Calculated properties

## amorphous Al2O3 with 7.2 OH groups/nm², intact adsorbed HNMe2, adsorbate coverage of 0.90 per nm²
r2SCAN on r2SCAN+rVV10 geometries results
remark: one small patch, and a learned potential made the glass; the surface is metastable, as it has a lower form
shift of the vacuum level by the adsorbate (relative to the adsorbate-free surface): -0.60 eV

## α-cristobalite SiO2(101) surface with 4.9 single silanol groups per nm², adsorbed product of the step OH* + MeSO3H → O3SMe* + H2O, adsorbate coverage of 0.61 per nm²
r2SCAN on r2SCAN+rVV10 geometries results
remark: the product may have lower forms
shift of the vacuum level by the adsorbate (relative to the adsorbate-free surface): -0.13 eV

## hydroxylated monoclinic HfO2(-111), with 2.3 terminal OH and 2.3 bridging OH per nm², intact adsorbed pyrrole, coverage 0.76 per nm²
r2SCAN on r2SCAN+rVV10 geometries results
shift of the vacuum level by the adsorbate (relative to the adsorbate-free surface): -0.18 eV